DFT results

Calculations on neutral v_Y in Fe₂Y₂CSi₂ [C2/m] (28-atom cell, from the pure elements) with PET-OMat-S (machine-learned potential) yield a formation energy E_f of 3.9 eV. Calculations on Se_Sb (next to 3 Al and 1 Ga) in ordered Ga₀.₂Al₀.₈As₀.₄Sb₀.₆ [R3m] (1 in 12) with DFT (r2SCAN) yield a calculated widest gap in the density of states around EF of 0.805 eV and a calculated energy gap between occupied and unoccupied states of 0.000 eV.